crystal	case	theory	remark	¹¹⁵In quadrupolar coupling constant C_Q [MHz]	quadrupole asymmetry parameter η
InGaZnO₄ (amorphous, quench rate = 270 K/ps)	In atom (bonded to 5 O; 3.71 Å from the defect) at an O vacancy (charge 0; the missing O was bonded to 2 In and 2 Zn; nearest metals In at 1.4 Å, Zn at 2.0 Å, Zn at 2.0 Å, Zn at 3.3 Å and Ga at 3.3 Å)	DFT (r2SCAN)	such values missed their lab check, which had only other elements; a learned potential made the glass; the structure isn't a minimum in HSE06; includes a lasting rearrangement of the glass	-243	0.28